CHCCHCHC adsorbed on C49 TiSi2(021) with Si termination (a < c < b setting) / rev-vdW-DF2 (remark: this method missed its lab check) / formation energy with CH4(g) and H2(g) as reference states 5.49 eV
interstitial F in amorphous In-Ga-Zn oxide (In:Ga:Zn = 10:1:1), at a site where it rests at charge -1 as a fluoride ion, with F bonded to In at 2.20 Å, Ga at 2.22 Å, In at 2.25 Å, In at 2.47 Å, Fermi level at the conduction band minimum, against ½F2 / r²SCAN (remark: a learned potential made the glass; not checked against measurements; one site in one model; includes a lasting rearrangement of the glass) / energy required to form the defect in charge state -1 -2.51 eV
interstitial H near the interface of SiO2 on Si(110), 7.5 Å into the Si from interface 2, bonded to 2 Si at charge +1, bonded to 1 Si at charge -1, Fermi level at the VBM of Si, against H2 molecules / HISS (remark: one site in one model; not checked against measurements) / formation energy of the +1 charge state 0.70 eV / formation energy of the 0 charge state 1.94 eV / formation energy of the -1 charge state 2.83 eV
CH3NH adsorbed on Si-terminated Mo5Si3(110) / rev-vdW-DF2 (remark: this method missed its lab check) / ΔEf (vs. CH4(g), NH3(g), H2(g)) -0.41 eV
SiHOC(CH3)(CHC(CH3)(O)) adsorbed on Mo(111) / r²SCAN+rVV10//rev-vdW-DF2 (remark: the same calculation in rev-vdW-DF2 missed its lab check) / ΔE_form (ref. CH4(g), H2O(g), SiH4(g), H2(g)) 1.03 eV
Rh(C2H4)Cp adsorbed on Rh(111) / optB88-vdW//rev-vdW-DF2 (remark: the same calculation in rev-vdW-DF2 missed its lab check) / formation energy referenced to solid Rh and gas-phase CH4 and H2 6.30 eV
CH3CH(CH2)OH adsorbed on Co(0001) / rev-vdW-DF2 (remark: this method missed its lab check) / ΔEf (vs. CH4(g), H2O(g), H2(g)) 2.09 eV
(N2)_i in amorphous In–Ga–Zn–O (In:Ga:Zn = 3:2:1), site next to a void, relaxing at q = 0 to an N2 molecule with one N–Zn bond of 2.43 Å and no metal bond on the other N, Fermi level at the CBM, referenced to gas-phase N2 / HSE (remark: a learned potential made the glass; not checked against measurements; without dispersion; one site in one model) / energy required to form the defect in charge state 0 1.57 eV
(O2)_i in amorphous In–Ga–Zn–O (In:Ga:Zn = 3:1:2), at a site beside a void where it rests at charge 0 as a triplet O2 molecule, with O bonded to In at 2.64 Å, and O bonded to In at 2.53 Å, In at 2.59 Å, Fermi level at the conduction band minimum, against O2 gas / DD-PBE0 (remark: a learned potential made the glass; not checked against measurements, and a related check on crystals missed; without dispersion; one site in one model) / energy required to form the defect in charge state 0 2.11 eV / energy required to form the defect in charge state -1 0.66 eV / energy required to form the defect in charge state -2 -0.62 eV
Ru(cyclo[CH2CHCHCHCHCH]) adsorbed on Al-terminated RuAl(100) / rev-vdW-DF2 (remark: this method missed its lab check) / formation energy referenced to solid Ru and gas-phase CH4 and H2 5.86 eV
Cl on O's site in amorphous In-Ga-Zn oxide (In:Ga:Zn = 2:1:1), mean over sites, Fermi level at the conduction band minimum, against ½Cl2 and ½O2 / HSE (remark: a learned potential made the glass; not checked against measurements) / energy required to form the defect in charge state +1 2.00 eV
an interstitial N2 molecule in amorphous Ga-Zn oxide (Ga:Zn = 1:2), at a site beside a void where it rests at charge 0 as an N2 molecule, with N bonded to no metal, and N bonded to no metal, Fermi level at the conduction band minimum, against N2 gas / DD-PBE0 (remark: a learned potential made the glass; not checked against measurements; without dispersion; one site in one model) / energy required to form the defect in charge state 0 0.20 eV
Ga vacancy point defect near the junction of GaN(0001) and Al0.5Ga0.5N lattice-coherent with it in the plane, 6.0 Å into the Al0.5Ga0.5N from interface 2, the N face, (000-1), of GaN against Al0.5Ga0.5N, at a site bonded to 4 N, Fermi level at the VBM of GaN, against α-Ga / HISS (remark: one site in one model; the defect moves or rebonds away from this site; a hybrid's energy for a metal is a doubtful reference; not checked against measurements) / formation energy of the +3 charge state 5.85 eV / formation energy of the +2 charge state 7.00 eV
MoO(NH)Cl adsorbed on Mo/N-terminated β-Mo2N(001) / rev-vdW-DF2 (remark: this method missed its lab check) / formation energy w.r.t. Mo(s) + HCl(g) + NH3(g) + H2O(g) + H2(g) -2.92 eV
CH3C(C)CC(CH)CH3 adsorbed on the Ru(10-11) surface / rev-vdW-DF2 (remark: this method missed its lab check) / formation energy with CH4(g) and H2(g) as reference states 4.75 eV
N_O in low-density a-InGaZnO4 (5.24 g/cm³), in place of an O atom that was bonded to Zn at 2.02 and 2.04 Å and In at 2.22 and 2.23 Å, Fermi level at the bottom of the conduction band, with 1/2 N2 and 1/2 O2 as references / DD-PBE0 (remark: a learned potential made the glass; not checked against measurements, and a related check on crystals missed; one site in one model) / energy required to form the defect in charge state -1 3.09 eV
N/Ti-terminated TiN(100) with adsorbed CHCHCH / rev-vdW-DF2 (remark: this method missed its lab check) / formation energy with CH4(g) and H2(g) as reference states 4.73 eV
Al/Ir-terminated IrAl(110) with adsorbed AlHI / RPBE//rev-vdW-DF2 (remark: the same calculation in rev-vdW-DF2 missed its lab check; a bond is so stretched that an adsorbate may be little more than its pieces; some starts fell apart, so it may be short-lived) / ΔE_form with Al(s) and HI(g) as reference states -2.98 eV
Al/Rh-terminated RhAl(110) with adsorbed NH / RPBE//rev-vdW-DF2 (remark: the same calculation in rev-vdW-DF2 missed its lab check) / formation energy with NH3(g) and H2(g) as reference states 0.25 eV
SiF3 adsorbate on TaSi2(10-12), Si-terminated / r²SCAN+rVV10//rev-vdW-DF2 (remark: the same calculation in rev-vdW-DF2 missed its lab check) / ΔEf (vs. HF(g), SiH4(g), H2(g)) -4.72 eV
adsorbed cyclo[CH(SiCl)CHCHCHCH] on the Ni-terminated δ-Ni2Si(100) surface (axes b < a < c) / r²SCAN+rVV10//rev-vdW-DF2 (remark: the same calculation in rev-vdW-DF2 missed its lab check; some starts fell apart, so it may be short-lived) / ΔE_form (ref. HCl(g), SiH4(g), CH4(g), H2(g)) 3.02 eV
N-for-O substitution in amorphous In-Ga oxide with 1 In to every 2 Ga, O site, originally CN = 3 with r(O–Ga) = 1.88, 1.91, 1.95 Å, EC − EF = 0, w.r.t. ½N2 and ½O2 / DD-PBE0 (remark: a learned potential made the glass; not checked against measurements, and a related check on crystals missed; one site in one model) / energy required to form the defect in charge state +1 5.98 eV / energy required to form the defect in charge state -1 2.88 eV
CHNH adsorbate on Mo3Si(110), Si-terminated / optB88-vdW//rev-vdW-DF2 (remark: the same calculation in rev-vdW-DF2 missed its lab check) / ΔEf (vs. CH4(g), NH3(g), H2(g)) 1.26 eV
O-vacancy defect in a-In-Ga-Zn-O of metal composition In:Ga:Zn = 2:3:1 (atomic), O environment 2In + 2Ga, 4-site mean, EF at the conduction band edge, with respect to ½O2 / HSE (remark: a learned potential made the glass; not checked against measurements; some of its traps are shallow in r2SCAN, and may ionise in a larger cell) / energy required to form the defect in charge state 0 4.08 eV
WO(CH3)Cl3 adsorbed on W(110) / rev-vdW-DF2 (remark: this method missed its lab check; some starts fell apart, so it may be short-lived) / formation energy w.r.t. W(s) + CH4(g) + HCl(g) + H2O(g) + H2(g) -4.44 eV
CN adsorbed at the (011) face of PtSi with Si termination (axis convention b < a < c) / r²SCAN+rVV10//rev-vdW-DF2 (remark: the same calculation in rev-vdW-DF2 missed its lab check) / ΔEf (vs. CH4(g), NH3(g), H2(g)) 2.50 eV
adsorbed cyclo-CH2CH2CH2CH2CH2CH on the (111) surface of platinum / r²SCAN+rVV10//rev-vdW-DF2 (remark: the same calculation in rev-vdW-DF2 missed its lab check) / formation energy with CH4(g) and H2(g) as reference states 3.73 eV
SiHOC(CH3)(CHC(CH3)(O)) adsorbed on Ni/Si-terminated NiSi(010) (axes b < a < c) / rev-vdW-DF2 (remark: this method missed its lab check) / ΔE_form (ref. CH4(g), H2O(g), SiH4(g), H2(g)) 2.34 eV
Co(CH2CHCH) adsorbed on Co/Si-terminated CoSi(100) / optB88-vdW//rev-vdW-DF2 (remark: the same calculation in rev-vdW-DF2 missed its lab check) / formation energy referenced to solid Co and gas-phase CH4 and H2 3.08 eV
Al(CH3)3F* on γ-TiAl(110) with Al termination / rev-vdW-DF2 (remark: this method missed its lab check) / formation energy referenced to solid Al and gas-phase CH4, HF and H2 -0.54 eV
COH(ads) on Si-terminated WSi2(112), tetragonal phase / rev-vdW-DF2 (remark: this method missed its lab check) / ΔEf (vs. CH4(g), H2O(g), H2(g)) 1.87 eV
V_O near the SiO2/Si3N4 interface, 2.6 Å from interface 2 in a-SiO2, coordinated by 2 Si, EF at the a-Si3N4 VBM, chemical potential referenced to O2 molecules / HISS (remark: one site in one model; not checked against measurements) / formation energy of the +1 charge state 4.47 eV / formation energy of the 0 charge state 5.04 eV